First-principles data

Calculations on the silver bismuth selenide Ag3BiSe3 (No. 161) with r2SCAN+rVV10 yield a ΔHf of -0.20 eV/atom. With r2SCAN+rVV10, we obtain for Sc5AsSe5 (No. 12) a ΔHf of -1.91 eV/atom.